[mBEEF] B2 CuPd (remark: doubtful: the average over energy may be far from the value at the Fermi level itself, and can even change the other way): density of states within about 0.4 eV of the Fermi level = 1.063 states/eV per atom
[hybrid DFT (HSE06)] BiO2Y2 [I4/mmm, #139], In substitutional on Bi, 20% In: density of states within about 0.4 eV of the Fermi level = 0.141 states/eV per atom
[DFT (PBEsol)] Mo3Ti2 [R-3m, #166], Nb substitutional on Mo (8-fold site), 1 in 21: density of states within about 0.4 eV of the Fermi level = 1.046 states/eV per atom
[DFT (r2SCAN)] CoHf6P2 [P31m, #157]: density of states within about 0.4 eV of the Fermi level = 0.637 states/eV per atom
[vdW-DF2] Al2Ti5Zn [C2/m, #12], Sn substitutional on Al, 1 in 8: density of states within about 0.4 eV of the Fermi level = 1.036 states/eV per atom
[DFT (PBEsol)] Al4Cu2NiRu [Amm2, #38], Si substitutional on Al (site 1 of 2), 1 in 16: density of states within about 0.4 eV of the Fermi level = 0.327 states/eV per atom
[optB88-vdW] As2W [C2/m, #12], Ta substitutional on W, 16.7% Ta: density of states within about 0.4 eV of the Fermi level = 0.434 states/eV per atom
[DFT (PBEsol)] In2TiV3 [Amm2, #38]: density of states within about 0.4 eV of the Fermi level = 1.116 states/eV per atom, shear modulus (Hill average) = 75.94 GPa, Young's modulus (Hill average) = 192.4 GPa, highest zone-centre vibration of the computed cell = 281.3 cm⁻¹, energy of mixing from V2In and Ti2In in the I4/mmm structure = 45.12 meV/atom, Poisson's ratio (Hill average) = 0.267
[HSE12s] Al2MgPt9 [P4/mmm, #123], neutral Al vacancy defect, 48-atom cell: density of states within about 0.4 eV of the Fermi level = 0.560 states/eV per atom
[HISS] CGaHf2 [R-3m, #166]: density of states within about 0.4 eV of the Fermi level = 0.223 states/eV per atom
[optB88-vdW] Ga2NiPtSr [P4/nmm, #129]: density of states within about 0.4 eV of the Fermi level = 0.521 states/eV per atom
[DFT (r2SCAN)] Si2V [I4/mmm, #139], Ge substitutional on Si, 1 in 18: density of states within about 0.4 eV of the Fermi level = 0.403 states/eV per atom